Calculated properties

Task: estimate the r²SCAN result for UNiB4 (space group I4/mmm).
Answer: crystal density 9.44 g/cm^3, energy relative to competing phases -24 meV atom⁻¹, cohesive energy 6.34 eV atom⁻¹ and electronic DOS g(E_F) 0.49 per eV per atom

Q: What does r²SCAN give for La2MgPd2(201) (space group P4/mbm)?
A: The specific surface energy is 0.91 J m-2.

Task: estimate the r²SCAN+U result for Cu7Cr8SbO32 (space group P-1) (remark: the magnetic order is undecided).
Answer: largest atomic magnetic moment 0.64 μ_B, saturation magnetization 0.08 T, spin polarization ratio at the Fermi energy (absolute value) 100 % and energy of the lowest non-ferromagnetic order relative to the ferromagnetic state 1 meV per magnetic atom

Task: estimate the G0W0 with the Wannier-Mott model (from r²SCAN) result for ZnMo2Re2S8 (space group Imm2) (remark: estimated for the indirect exciton, with the direct one at 1.82 eV, and with the binding by the Wannier-Mott model).
Answer: calculated E_g^opt (G0W0+BSE) 1.74 eV

Task: estimate the r²SCAN, from the Fermi surface result for CuAl5 (space group P4/mmm).
Answer: mean intraband plasma frequency 9.73 eV

Q: What does r²SCAN give for La15ScSi24O72 (space group P1)?
A: The crystal density is 4.10 g/cm^3, the energy relative to competing phases is 46 meV atom⁻¹ and the cohesive energy is 6.73 eV atom⁻¹.

Q: What does r²SCAN give for Cu2CdSnSe3S (space group Cm)?
A: The lowest antisite pair formation energy is 0.19 eV.

Task: estimate the r²SCAN result for Cu3GaS4 (space group I-42m).
Answer: mean atomic volume 17.9 Å^3/atom

Task: estimate the r²SCAN result for Mn3Ga2Al2(10-1) (space group C2/m).
Answer: WF 4.21 eV

Q: What does G0W0 from r²SCAN give for stibnite-type BiSbSe3 (start: r²SCAN)?
A: The smallest vertical quasi-particle gap at the G₀W₀ level with an r²SCAN reference is 1.44 eV and the smallest vertical gap minus band gap by single-shot GW on r2SCAN orbitals is 0.07 eV.

Q: What does r²SCAN+rVV10 give for Y3InO6 (space group R-3)?
A: The crystal density is 5.51 g/cm^3, the energy relative to competing phases is 10 meV atom⁻¹ and the cohesive energy is 6.67 eV atom⁻¹.

Q: What does r²SCAN give for Cu3Ge (space group Pm-3m)?
A: The modulus of rigidity is 50 GPa and the Young's modulus of elasticity is 134 GPa.

Task: estimate the r²SCAN result for YFe2B2 (space group I4/mmm).
Answer: crystal density 6.19 g/cm^3, energy relative to competing phases 48 meV atom⁻¹, cohesive energy 5.51 eV atom⁻¹ and electronic DOS g(E_F) 0.33 per eV per atom

Task: estimate the r²SCAN result for MnCoAl5(100) (space group Cmcm).
Answer: WF 4.08 eV

Task: estimate the HSE06 result for CaMg3O4 (space group Cmmm).
Answer: calculated E_g^dir 5.81 eV

Task: estimate the r²SCAN result for the (11-1) face of Y2O2(O2) (space group C2/m).
Answer: semilocal IP 5.86 eV and electron affinity χ from a semilocal functional 1.50 eV